Calculated properties

At the PBEsol level, wurtzite Al0.75Sc0.25N co-doped with Zn on 8.33% of cation sites and O on 8.33% of anion sites (stress-free, one Al32Sc12Zn4N44O4 SQS, homogeneous ferroelectric reversal along the path through the layered-hexagonal nonpolar reference) (remark: the same calculation in r2SCAN+rVV10 missed its lab check; real films switch at far lower fields) shows an Ec,int from the path's maximum slope, forward direction of 13.9 MV/cm and an intrinsic Ec from the steepest slope of the path (backward) of 12.9 MV/cm. According to CCSD(T)//ωB97X-D3(BJ), the oxidative addition reaction IrCl(CO)3 + H2 → IrH2Cl(CO)3 in the gas phase (remark: the same calculation in ωB97M-V missed its lab check on transition metals' reaction enthalpies) has an enthalpy of reaction at 298 K of -27.0 kJ/mol. According to harmonic transition-state theory on RPBE//rev-vdW-DF2, the reaction CH2CHCHCH2* → CH2CHCHCH* + H* on Si-terminated C54-TiSi2(111) (remark: the surface itself rearranges) has a 300 °C reverse rate constant per site at unit coverages, log10(k/s⁻¹) of 8.1. At the r2SCAN+rVV10 level, a cluster of 5 Ir atoms on a WSe2 monolayer (unreacted adsorbed state) (remark: this method missed its lab check) shows an energy of the heaped or upright form less the flat-lying form of -1.75 eV. At the PBE0-D3(BJ)//ωB97X-D3(BJ) level, the gas-phase dissociative ionization e⁻ + BCl2I → BClI + Cl⁺ + 2 e⁻ (remark: not checked against measurements) shows a thermodynamic threshold energy at 0 K of 17.92 eV. According to ωB97M-V without VV10//ωB97X-D3(BJ), gaseous TaOF (name: fluorooxotantalum) (remark: not checked against measurements; spin-contaminated) has a static isotropic electronic polarizability α_iso of 9.05 Å^3. According to detailed balance with unit sticking on r2SCAN+rVV10//rev-vdW-DF2, cyclo[C(CHCH3)CHCHCHCH] adsorbed on Al/Ir-terminated IrAl(110) (remark: the same calculation in rev-vdW-DF2 missed its lab check on binding energies) has a desorption rate constant at 200 °C, log10(k/s⁻¹) of -10.5, a desorption rate constant at 300 °C, log10(k/s⁻¹) of -5.4 and a desorption rate constant at 400 °C, log10(k/s⁻¹) of -1.9. At the PBEsol level, 5-atom Nb cluster on the Cu(111) surface (most stable configuration found, no reaction with the surface) (remark: the same calculation in r2SCAN+rVV10 missed its lab check) shows an energy released per atom when isolated adatoms aggregate into the cluster (positive if exothermic) of 2.21 eV, an E_(N−1) + E1 − EN (adsorbed clusters and isolated adatom) of 2.43 eV, an energy per atom relative to the bulk metal of 1.55 eV and a binding energy relative to separate adsorbed clusters of 3 and 2 atoms (positive if bound) of 2.32 eV.